DFT results

Q: What does HSE06-D3(BJ)//r2SCAN+rVV10 give for the etch step (*O)SiF3 + SF4(g) → *OSF3 + SiF4(g) (SF4 breaking the last Si-O back bond; once the site has reacted with 1 HF) on α-quartz SiO2(0001) with 9.7 geminal silanols per nm² (1.44 nm² cell) (remark: r2SCAN+rVV10 missed its lab check on barriers; the saddle may be that of another motion)?
A: The activation barrier (from the adsorbed state) is 1.67 eV, the transition-state energy (relative to the separated reactants) is 1.43 eV, the reverse barrier (from an intermediate) is 1.11 eV and the overall barrier (largest rise from any state to a later one, desorption included) is 1.67 eV.